When PdAs$_{2}$O$_{6}$ (P$\bar{3}$1m) is calculated with DFT-HSE06, the theoretical minimum vertical gap between the valence and conduction bands is 3.53 eV. When Na$_{2}$SiO$_{2}$(OH)$_{2}$ (C2) is calculated with DFT-r2SCAN, the average volume per atom is 10.2 Å³/atom. We ran DFT-r2SCAN on a neutral O vacancy in Hg2CrO5 (P-1) and found that its change in net magnetic moment per vacancy is 0.00 μ_B. When DyCoSi3 (I4mm) is calculated with DFT-r2SCAN (remark: 4f moments left out), the net magnetization is 0.00 μ_B/atom. When Na$_{3}$ScBr$_{6}$ (C2) is calculated with r²SCAN+rVV10, the self-trapping energy E$_{ST}$ of a hole is 0.70 eV and the STH level depth is 2.12 eV. We ran DFT-r2SCAN on Ti$_{2}$CuCd (P4mm) and found that its net magnetization is 0.00 μ_B/atom. When CaZn$_{2}$As$_{2}$ (P$\bar{3}$m1) is calculated with DFT-r2SCAN, the net magnetization is 0.00 μ_B/atom. We ran DFT-HSE06 on Cs$_{2}$PdBr$_{4}$F$_{2}$ (I4/mmm) and found that its theoretical VBM–CBM gap is 1.21 eV. When CsInO$_{2}$ (I$\bar{4}$2d) is calculated with DFT-r2SCAN, the average volume per atom is 21.0 Å³/atom. When Gd$_{2}$Mg$_{2}$Ni$_{2}$Cd (Cmmm) is calculated with DFT-r2SCAN, the net magnetization is 0.00 μ_B/atom. We ran DFT-r2SCAN on Ir$_{3}$Sn$_{3}$B (P$\bar{6}$2m) and found that its net magnetization is 0.00 μ_B/atom. We ran r²SCAN+rVV10 on the In$_{2}$AlAsSe$_{3}$(010) surface (Cm) and found that its CBM depth below vacuum (semi-local functional) is 4.48 eV and its ionization potential (semilocal DFT) is 5.52 eV. We ran r²SCAN+rVV10 on the pyrite FeS$_{2}$(201) surface (spin-paired calculation) and found that its surface energy γ is 1.90 J/m^2. When Ca$_{2}$CuN$_{2}$ (I4/mmm) is calculated with DFT-r2SCAN, the volumetric mass density is 3.70 g/cm^3, the E$_{hull}$ (compound itself excluded from the hull) is 29 meV/atom, the crystal binding energy relative to isolated atoms is 4.23 eV atom⁻¹ and the D(E$_{F}$) is 0.52 per eV per atom. When AcInGe (I4$_{1}$md) is calculated with the learned potential PET-MAD, at its own relaxed structure and not DFT's, the equilibrium volume predicted by a machine-learned interatomic potential is 28.46 Å³/atom, the MLIP formation energy (MLIP-relaxed structures) is -0.550 eV atom⁻¹ and the ML-potential decomposition energy (negative if stable, all structures relaxed with the same potential) is 76 meV/atom. When the NH-bridged dimer NC–Si(O)–NH–Si–Cl with +1% applied strain is calculated with DFT-PBE, the strain and steric energy penalty is 0.93 eV per dimer and the ionisation energy is 6.56 eV. We ran LDA (charged gate) on Cl|Si1Ge2Si1|H at +3% strain with 19×10¹² electrons per cm² and found that its energy-gap Stark shift is -8 meV, its applied gate voltage is 0.706 V and its capacitive equivalent thickness is 1.74 nm. We ran DFT-PBEsol on TaRhSb (Pnma) and found that its E$_{form}$ is -0.23 eV atom⁻¹. We ran r²SCAN+rVV10 on ZnF$_{2}$ (P$\bar{3}$m1) and found that its E$_{form}$ is -2.52 eV atom⁻¹. Experimentally, ZnF2 (P42/mnm) has a formation enthalpy of -736.4 kJ/mol (298 K). We ran r²SCAN+rVV10 on Cu2As4S3Cl2 (P21/m) and found that its volumetric mass density is 4.05 g/cm^3, its E$_{hull}$ (compound itself excluded from the hull) is 33 meV/atom and its crystal binding energy relative to isolated atoms is 3.30 eV atom⁻¹. We ran r²SCAN+rVV10 on the ThAl$_{2}$(10$\bar{1}$1) surface (P6/mmm) and found that its E$_{vac}$ − E$_{F}$ is 4.05 eV. We ran DFT-r2SCAN on K2Na4Hg2O5 (I4/mmm) and found that its volumetric mass density is 4.33 g/cm^3, its E$_{hull}$ (compound itself excluded from the hull) is 19 meV/atom and its crystal binding energy relative to isolated atoms is 2.84 eV atom⁻¹. When Cu–0.15% Y with a grain size of 60 nm and Σ5(100) twist grain boundaries is calculated with PBE segregation energy in McLean's isotherm, the in-grain solute concentration c$_{g}$ is 0.029 at%. When YAcF6 (P-6) is calculated with PBEsol, at the ground state's structure, the estimated depth of the Ce³⁺ 5d level below the conduction band edge is 0.84 eV.